Calculated properties

compound, system, method, remark, "local magnetic moment on the Co atom in charge state +7, within its PAW sphere [Bohr magnetons]", "local magnetic moment on the Co atom in charge state +6, within its PAW sphere [Bohr magnetons]", "local magnetic moment on the Co atom in charge state +2, within its PAW sphere [Bohr magnetons]", "local magnetic moment on the Co atom in charge state +1, within its PAW sphere [Bohr magnetons]", "local magnetic moment on the Co atom in charge state 0, within its PAW sphere [Bohr magnetons]"
t-HfO2, Co_i defect, r2SCAN meta-GGA, a lower state may be missing; this charge state isn't settled, 1.35, 0.84, 2.52, 1.86, 1.26